HSE gives a neutral vacant chlorine site (Va_Cl) in CaInClBr₂ in Cmcm (30-atom supercell, referenced to the pure elements) (remark: doubtful: it includes the strain energy of another functional's geometry) an energy of formation of 3.9 eV.